Simulation summary

(0001) surface of β-Si3N4 covered with NH2 (6.0 nm⁻²) and NH (6.0 nm⁻²), reaction N-SiH2I* + H → N-SiH2* + HI (ligand's removal by a hydrogen atom; following N-H* + SiH2I2 → N-SiH2I* + HI; the grafted Si is bonded to one NH of the surface), in-plane supercell area of 1.50 nm² by HSE06-D3(BJ)//r²SCAN+rVV10 -> computed E_gap (thin slab, incl. surface states, before reaction) 4.44 eV, E_HOMO (slab, vs. vacuum, before reaction) -5.41 eV, E_LUMO − E_vac of the slab before reaction -0.97 eV, computed band gap of the thin slab after the reaction step (surface states included, any gas-phase product removed) 2.70 eV, highest occupied level of the slab relative to the vacuum level after the reaction and removal of any gaseous product -4.71 eV, slab LUMO energy relative to vacuum after the reaction step (any gaseous product removed) -2.01 eV
α-cristobalite SiO2(101) surface with 4.9 single silanols/nm², etch step (*O)3Hf(OH) + HF(g) → (*O)3HfF + H2O(g) (HF replacing OH; Hf in place of the reacting Si atom), simulation cell of 1.63 nm² by HSE06-D3(BJ)//r²SCAN+rVV10 (remark: the saddle covers only a later part of the step) -> computed thin-slab energy gap at the reaction saddle point, taking surface states into account 7.54 eV
H-terminated Si(111) (one H per surface Si atom), etch step (*Si)3Si• + FNO(g) → (*Si)3SiF + NO(g) (the dangling bond taking F from FNO), simulation cell of 1.15 nm² by HSE06-D3(BJ)//r²SCAN+rVV10 (remark: its k-points omit Γ, so the gap may be too wide) -> computed electronic gap of the starting thin slab model, counting surface states 1.49 eV, HOMO level of the slab before the etch step (E_vac = 0) -5.30 eV, vacuum-aligned LUMO level of the starting slab -3.80 eV
Si0.5Ge0.5(100)-2×1 with one H saturating the dangling bond of each dimer atom, etch step (*Si)2(*SiH)Ge(OH) + H2O(g) → (*Si)(*SiH)Ge(OH)2 + *SiH (H2O breaking the Ge-Si back bond), Ge site with initial bond lengths Ge-O 1.81 Å and Ge-Si 2.40, 2.42, 2.46 Å, breaking the 2.42 Å bond, 1.22 nm² cell by HSE06-D3(BJ)//r²SCAN+rVV10 (remark: its k-points omit Γ, so the gap may be too wide; one random arrangement of the alloy) -> computed electronic gap of the starting thin slab model, counting surface states 2.05 eV, HOMO level of the slab before the etch step (E_vac = 0) -5.31 eV, vacuum-aligned LUMO level of the starting slab -3.26 eV, computed thin-slab energy gap at the reaction saddle point, taking surface states into account 1.92 eV, computed gap between the highest occupied and lowest unoccupied levels of the thin slab with adsorbed products, including surface states 2.16 eV